Simulation summary

## tetragonal TlSe
r2SCAN results
frequency of the lowest Γ-point optical mode (negative values denote imaginary frequencies): 11.89 cm-1